Calculated properties

formula  symmetry  case  method  mean density of states in a window of roughly ±0.4 eV centred on E<sub>F</sub> [states/eV per atom]
NbTaSc<sub>2</sub>N<sub>4</sub>  P3m1  at 5 gigapascals  LDA  0.122